L12 HoAl3
functional: r²SCAN + SOC
remark: The undoped crystal's own electrons and holes change the coefficient by 10 μV/K or more up to 10²¹ per cm³ at 300 K, up to 10²¹ at 600 K and up to 10²¹ at 900 K, and the second set's often at heavier doping and lower temperature too. Those values, of which some even have their sign reversed, hang on the overlap, and on giving electrons and holes the same relaxation time. r2SCAN can close a real gap. In the DFT code and without spin-orbit coupling, HSE06 gives these bands no gap
intrinsic S at T = 300 K (DOS scattering model): 2 μV K⁻¹
intrinsic S at T = 600 K (DOS scattering model): 1 μV K⁻¹
intrinsic S at T = 900 K (DOS scattering model): 0 μV K⁻¹

stannite Ag2ZnSnS4
functional: DFT-r2SCAN
fixed-lattice el-ph contribution to dE_g/dT at 300 K: -0.02 meV/K
explicit (electron-phonon) part of the zero-point shift of E_g: -66 meV
electron-phonon renormalization of the band gap at 300 K (fixed lattice): -47 meV

Mg3Ga2Se6 (R3), p-type carriers
functional: HSE06 + SOC
thermoelectric power (TEP) at 600 K with doping of 1e+18 per cubic centimetre: 679 μV K⁻¹
thermoelectric power (TEP) at 600 K with doping of 1e+19 per cubic centimetre: 481 μV K⁻¹
thermoelectric power (TEP) at 600 K with doping of 1e+20 per cubic centimetre: 284 μV K⁻¹
thermoelectric power (TEP) at 600 K with doping of 1e+21 per cubic centimetre: 100 μV K⁻¹

KW3Cl9 (P-31m)
functional: r²SCAN+U
lattice vibrational free energy at 50 K: 31 meV/atom
lattice vibrational free energy at 100 K: 26 meV/atom
lattice vibrational free energy at 200 K: 5 meV/atom
lattice vibrational free energy at 298 K: -27 meV/atom
lattice vibrational free energy at 600 K: -167 meV/atom
lattice vibrational free energy at 1000 K: -412 meV/atom

AgCuTiTe3 (C2/m)
functional: r²SCAN + SOC
remark: The undoped crystal's own electrons and holes change the coefficient by 10 μV/K or more up to 10¹⁹ per cm³ at 300 K, up to 10²⁰ at 600 K and up to 10²⁰ at 900 K, and the second set's often at heavier doping and lower temperature too. Those values hang on the gap, and on giving electrons and holes the same relaxation time. r2SCAN usually makes a gap too narrow. HSE06 gives these bands a gap of 0.46 eV
largest principal value of the undoped σ/τ tensor at 300 K: 0.79 ×10¹⁸ per Ω m s
largest principal value of the undoped σ/τ tensor at 600 K: 5.0 ×10¹⁸ per Ω m s
largest principal value of the undoped σ/τ tensor at 900 K: 11 ×10¹⁸ per Ω m s
undoped conductivity-to-relaxation-time ratio in the second most conductive principal direction at 300 K: 0.47 ×10¹⁸ per Ω m s
undoped conductivity-to-relaxation-time ratio in the second most conductive principal direction at 600 K: 3.0 ×10¹⁸ per Ω m s
undoped conductivity-to-relaxation-time ratio in the second most conductive principal direction at 900 K: 5.8 ×10¹⁸ per Ω m s

ScIr2In (P4/mmm)
functional: DFT-r2SCAN
Tc with μ* = 0.10: 0.00 K
Tc with μ* = 0.16: 0.00 K

ScCuGe (P-62m)
functional: r²SCAN + SOC
remark: The undoped crystal's own electrons and holes change the coefficient by 10 μV/K or more up to 10²¹ per cm³ at 300 K, up to 10²¹ at 600 K and up to 10²¹ at 900 K, and the second set's often at heavier doping and lower temperature too. Those values, of which some even have their sign reversed, hang on the overlap, and on giving electrons and holes the same relaxation time. r2SCAN can close a real gap. HSE06 gives these bands no gap
intrinsic S at T = 300 K (DOS scattering model): -12 μV K⁻¹
intrinsic S at T = 600 K (DOS scattering model): -14 μV K⁻¹
intrinsic S at T = 900 K (DOS scattering model): -9 μV K⁻¹

ordered Hg0.5Cd0.5Se (Pmn21)
functional: r²SCAN + SOC
remark: The undoped crystal's own electrons and holes change the coefficient by 10 μV/K or more up to 10¹⁸ per cm³ at 300 K, up to 10¹⁹ at 600 K and up to 10²⁰ at 900 K, and the second set's often at heavier doping and lower temperature too. Those values, of which some even have their sign reversed, hang on the gap, and on giving electrons and holes the same relaxation time. r2SCAN usually makes a gap too narrow. HSE06 gives these bands a gap of 0.56 eV
thermopower S (undoped, T = 300 K): -178 μV K⁻¹
thermopower S (undoped, T = 600 K): -121 μV K⁻¹
thermopower S (undoped, T = 900 K): -105 μV K⁻¹

In2SeS2 (I41md)
functional: r²SCAN and r²SCAN+rVV10
remark: signs depend on the cell's orientation
ionic contribution to the Pockels coefficient r33: -0.62 pm/V
ionic contribution to the Pockels coefficient r51: -1.27 pm/V
ionic contribution to the Pockels coefficient r13: -0.09 pm/V

LaOsGe3 (I4mm)
functional: DFT-r2SCAN
Tc with μ* = 0.10: 0.55 K
Tc with μ* = 0.16: 0.00 K

La3InCrS7 (P1)
functional: DFT-r2SCAN
mean force-constant self-term for La: 108 N/m
mean force-constant self-term for In: 177 N/m
mean force-constant self-term for Cr: 98 N/m
mean force-constant self-term for S: 103 N/m

Ta2NiS5 (Cmcm)
functional: HSE06 + SOC
intrinsic c-axis conductivity per unit relaxation time (σ_c/τ) at T = 300 K: 0.00029 ×10¹⁸ per Ω m s
intrinsic c-axis conductivity per unit relaxation time (σ_c/τ) at T = 600 K: 0.066 ×10¹⁸ per Ω m s
intrinsic c-axis conductivity per unit relaxation time (σ_c/τ) at T = 900 K: 0.46 ×10¹⁸ per Ω m s